{"compound": "lithium cadmium borate", "space_group": "P-1, #2", "system": "(110) surface plane, 4.4 Å film", "method": "PBEsol", "CBM depth below vacuum [eV]": 2.86}